Computed values

Crystal; System; Theory; Remark; Result
Si(111), with one H on each top Si atom; etch step (*Si)3SiH + NF2(g) → (*Si)3Si• + NHF2(g) (NF2• taking H), 1.15 nm² cell; r2SCAN+rVV10; its k-points omit Γ, so the gap may be too wide; vacuum-referenced energy of the slab's lowest unoccupied state after reaction and desorption of any volatile product -3.96 eV
α-cristobalite SiO2(101) with 4.9 single silanols per nm²; "reaction Sn-O-H* + Sn(NMe2)4 → Sn-O-Sn(NMe2)3* + HNMe2 (next cycle's ligand exchange; following O-H* + SnCl4 → O-SnCl3* + HCl and then O-SnCl3* + H2O → O-SnCl2(OH)* + HCl and then O-SnCl2(OH)* + H2O → O-SnCl(OH)2* + HCl and then O-SnCl(OH)2* + H2O → O-Sn(OH)3* + HCl; the grafted Sn is bonded to one O and one OH of the surface), 1.63 nm² cell"; HSE06-D3(BJ)//r2SCAN+rVV10; the starting surface has a lower form; vacuum-referenced LUMO level of the slab after the step and desorption of any gaseous product -1.57 eV
hydrogen-terminated germanium (111) with one Ge-H bond per top-layer atom; etch step (*Ge)SiI3 + HF(g) → *GeH + SiI3F(g) (HF breaking the last Si-Ge back bond), periodic slab with a lateral area of 1.25 nm²; r2SCAN+rVV10; its k-points omit Γ, so the gap may be too wide; vacuum-referenced energy of the slab's lowest unoccupied state after reaction and desorption of any volatile product -3.20 eV
a-InGaZnO4 (6.9 OH/nm²); reaction O-H* + HfCp(NMe2)3 → O-Hf(C5H5)(NMe2)2* + HNMe2 (first ligand exchange), periodic cell with a 1.16 nm² cross section; HSE06-D3(BJ)//r2SCAN+rVV10; one patch of a glass that a learned potential made; vacuum-referenced LUMO level of the slab after the step and desorption of any gaseous product -3.36 eV
β-Si3N4(0001) slab with 6.0 NH2 and 6.0 NH surface sites per nm²; "reaction N-Zr(NEtMe)3* + NH3 + NH3 → N-Zr(NH2)(NEtMe)2* + HNEtMe + NH3 (co-reactant's ligand exchange; following N-H* + Zr(NEtMe)4 → N-Zr(NEtMe)3* + HNEtMe; the grafted Zr is bonded to one NH and one NH2 of the surface), periodic cell with a 1.50 nm² cross section"; HSE06-D3(BJ)//r2SCAN+rVV10; -; vacuum-referenced LUMO level of the slab after the step and desorption of any gaseous product -0.78 eV